First-principles data

Pa2Fe3Co (Cm)
functional: r2SCAN, for the best-conducting or the mean polarisation
remark: above a zero of ε1 at 1.53 eV that is too damped to count
energy of the lowest plasmon for the best-conducting or the mean polarisation: 15.00 eV

orthorhombic N9Si3Y5 (1 1 0) surface (No. 64)
functional: r2SCAN
surface energy: 1.60 J/m2

Ru3OsSi4 (Im-3m)
functional: PBEsol
resistivity at 300 K of a square wire 8 nm wide, with spin-orbit coupling: 26.2 μΩ cm

monoclinic NaO2Ru (1 0 -1) surface (No. 12)
functional: r2SCAN
surface energy: 1.05 J/m2

orthorhombic MgPdSn (No. 62)
functional: r2SCAN
volume: 19.6 Å³/atom

trigonal C3NbTa5 (No. 157)
functional: r2SCAN
net magnetic moment: 0.00 μB/atom

TiTa13C7 (P3), (12-31) surface
functional: r2SCAN
surface energy: 2.67 J/m2

TaNb5InSb (P4mm)
functional: r2SCAN
density: 9.71 g/cm³
energy above competing phases: 110 meV/atom
cohesive energy: 5.74 eV/atom
states at Fermi level: 0.75 per eV per atom